Simulation summary

compound; symmetry; method; stiffness matrix element C46 [GPa]
As4Sc8Se3; C2/m, No. 12; r²SCAN; 0.6